First-principles data

r²SCAN predicts that Rh2PtGa in I4/mcm has a net magnetization of 0.0 μ_B/atom.
GGA-PBE predicts that Ca3WO6 in P2_1/c has a mass density of 5.05 g cm⁻³, an E_compound − E_competing phases of 24 meV/atom and a cohesive energy Ec of 6.10 eV atom⁻¹.
r²SCAN predicts that K2Be5H12 in P1 (spin-unpolarized) has a calculated smallest direct band-gap energy Eg,dir of 5.59 eV.
derived from the RPA on formation and cohesion (on PBEsol's orbitals) gives CaY2ZrO6 in R3 a ΔEf per O atom (RPA) of -6.10 eV.